First-principles data

Q: What does r2SCAN+rVV10 give for the reaction Hf* + F* + Zn(C2H5)2(g) → Hf(C2H5)* + ZnF(C2H5)(g) at a top Hf atom (originally bonded to already come out onto the surface, 6.3 Å from its site, and has 6 F) on fluorinated monoclinic HfO2(-111), with 18.3 F per nm² (in a rebuilt form of the surface, 1.31 nm² cell) (remark: not checked against measurements; the surface has many rebuilt forms, and lower ones may exist; the surface is metastable, as it has a lower form)?
A: The reaction energy of ligand uptake is 1.09 eV.

Q: What does r2SCAN+rVV10//rev-vdW-DF2 give for PO adsorbed on the Rh(211) surface (remark: the same calculation in rev-vdW-DF2 missed its lab check; the slab's lower magnetic state isn't used)?
A: The formation energy E_f with respect to gaseous H2O, PH3 and H2 is -3.03 eV.